Computed values

[r2SCAN+D3(BJ)-ATM] trigonal AlPSiS [P3m1, no. 156], nanosheet, 2-layer slab: mean electron mass = 0.67 m_e
[SevenNet-l3i5+D3(BJ) (machine-learned potential)] tetragonal Sr2SnO4 [P4_2/ncm, no. 138], Y replacing Sr, 1 in every 8 substituted: substitution energy = -0.6 eV
[GFN1-xTB (tight binding)] monoclinic MoWS3 [Pm, no. 6]: volume = 17 Å³/atom
[HSE06] Ti2Ru5Al3 [P2/m], (110) surface, 5.5 Å film: work function = 3.7 eV
[vdW-DF-C09] MgCu4P2 [P42/mnm], (001) surface, 9.3 Å film: work function = 4.9 eV
[r2SCAN] HfAg5 [P4/mmm]: bulk modulus = 105 GPa
[r2SCAN+D4] (010)-oriented monoclinic MgCd4Se5 surface [Cm, no. 8], thickness t = 8.6 Å (remark: doubtful: it includes the strain energy of another functional's geometry): surface energy = 0.5 J/m2
[SOGGA] HfPt3Se8, sheet: ionization energy = 5.2 eV